DFT results

[GW (G0W0 from HSE06)] Cs2Sn2BrCl5 [#8]: calculated energy band gap = 4.61 eV
[r2SCAN] PdAlSb [#216], at the lattice parameters of NiAlSb: calculated energy band gap = 0.00 eV
[SCAN+rVV10] ScAuZnIn [F-43m]: density of electronic states g(E) within roughly 0.2 eV on either side of the Fermi level = 0.281 states/eV per atom, Fermi velocity averaged over the Fermi surface = 8.817 10⁵ m/s
[MACE-MPA-0 (machine-learned potential)] Hg4Se3S [#38], pressurized to 4 GPa: volume per atom = 28.8 Å3/atom
[PBEsol] Ta5Co [#12]: density of electronic states g(E) within roughly 0.2 eV on either side of the Fermi level = 0.731 states/eV per atom, shear modulus (VRH average) = 76.96 GPa, Hill Young's modulus EH = 206.6 GPa, isotropic Poisson ratio (VRH) = 0.342, polycrystalline longitudinal sound velocity = 4.437 km/s, vt (polycrystal) = 2.175 km/s
[PET-OMAD-S (machine-learned potential)] Mg4Se3Te [#8]: volume per atom = 27.8 Å3/atom
[rVV10] CuAgAl2C2O2Cl8 [P1], +1.5% uniaxial strain along [010], other dimensions held: lowest Γ-point phonon frequency excluding acoustic modes (imaginary reported as negative) = 26.92 cm⁻¹
[AM05] Cu4Zn2SiGeSe5S3 [P1] (remark: doubtful: it includes the strain energy of another functional's geometry): enthalpy of mixing ΔH_mix from the P1 end members Cu4Zn2Si2Se5S3 and Cu4Zn2Ge2Se5S3 = -0.741 meV atom⁻¹
[r2SCAN] Cs2YLuS4 [#164]: lowest Γ-point phonon frequency excluding acoustic modes (imaginary reported as negative) = 39.33 cm⁻¹, ⟨ε∞⟩ = 4.644, long-wavelength refractive index n∞ averaged over polarisation directions = 2.155, extraordinary minus ordinary refractive index = -0.118
[PBEsol] AuBi3O6 [P2/m]: incompressibility = 89 GPa
[PBEsol] V2MoIr [#123]: volume per atom = 13.7 Å3/atom
[r2SCAN] Sc6YBiO12 [#148]: enthalpy of formation = -3.40 eV atom⁻¹